Q: What does ωB97X-D3(BJ) give for the initial complex of RuCl2(CO)3 with Zn(C2H5)2 on the gas-phase ligand-exchange pathway to Ru(C2H5)Cl(CO)3 + Zn(C2H5)Cl (singlet)?
A: The zinc–chlorine distance for the bond that the reaction forms is 2.63 Å and the MBO(Zn–Cl) for the bond formed during the reaction is 0.24.

Q: What does ωB97X-D3(BJ) give for the reactant complex (RC) of ZnCl2 + (CH3)3CNH2 → Zn((CH3)3CNH)Cl + HCl, a gas-phase protolysis (singlet)?
A: The Zn–Cl distance (bond broken in the reaction) is 2.16 Å, the bond order (Mayer) of the Zn–Cl bond broken on going from reactants to products is 0.98, the H–N distance (bond broken in the reaction) is 1.02 Å, the bond order (Mayer) of the H–N bond broken on going from reactants to products is 0.95, the zinc–nitrogen distance for the bond that the reaction forms is 2.09 Å and the MBO(Zn–N) for the bond formed during the reaction is 0.45.